Computed values

When Hf3Zr2N5 in C2/m (-1.6% [001] uniaxial strain) is calculated with DFT-PBE, the density of states at the Fermi level is 0.302 states/eV per atom, the energy relative to the unstrained cell is 4.308 meV/atom and the uniaxial stress, positive in tension is -7.498 GPa.